rev-vdW-DF2 run on amorphous SiO2 with 4.1 OH per nm², band of the O-H stretch of hydrogen-bonded OH bonded to Si (the higher in wavenumber of 2 such; one mode per cell) at the reacting site before the step O-H* + SiMe3(NC4H8) → O-SiMe2(NC4H8)* + CH4, 1.5 nm² cell (remark: not checked against measurements; one small patch, and a learned potential made the glass) finished: infrared intensity per cell for polarization perpendicular to the surface = 0.0 km/mol